Computed values

When the ligand redistribution ReF<sub>6</sub>(g) + AlI<sub>3</sub>(g) → ReF<sub>5</sub>I(g) + AlFI<sub>2</sub>(g) is calculated with ωB97X-D3(BJ), the length of the new rhenium–iodine bond in the first reaction product is 2.56 Å, the Re–I Mayer bond order in the first product (new bond) is 1.31, the Hirshfeld partial charge on the Re atom of the first product is 0.77 e, the length of the newly formed Al–F bond in the second product is 1.64 Å, the MBO(Al–F) for the new bond in the second product is 1.14 and the q(Al) (Hirshfeld, second product) is 0.50 e.